Ca$_{8}$(HTe)(OH)$_{15}$ (Cm, monoclinic) by r²SCAN+rVV10 => bulk elastic modulus 21 GPa
Li2SiSe3 (Cmc21) by r²SCAN+rVV10 => bulk elastic modulus 32 GPa
NiZn3 (I4/mmm) by r2SCAN => bulk elastic modulus 134 GPa
TiWC2 (R3m) by PBEsol => bulk elastic modulus 330 GPa
RhIrSnTe (Pmn2$_{1}$, orthorhombic) by r²SCAN+rVV10 => bulk elastic modulus 152 GPa
M'-yttrium tantalate (P2/c, monoclinic) by r2SCAN => bulk elastic modulus 156 GPa
AuPO$_{3}$ (Pmma, orthorhombic) by r²SCAN+rVV10 => bulk elastic modulus 47 GPa
GaAlAs2O8 (P-1) by r2SCAN => bulk elastic modulus 240 GPa